Simulation summary

PBEsol+DMFT predicts that MoPt3 (Pm-3m) has a largest lasting magnetic moment of any d shell in the paramagnetic regime of 0.768 Bohr magnetons, an instantaneous d-shell moment (maximum over sites) of 1.968 Bohr magnetons and a quasiparticle mass enhancement of 1.358.
PBEsol+DMFT predicts that CrGeAl2 (I4/mmm) has a largest lasting magnetic moment of any d shell in the paramagnetic regime of 1.828 Bohr magnetons and an instantaneous d-shell moment (maximum over sites) of 2.568 Bohr magnetons.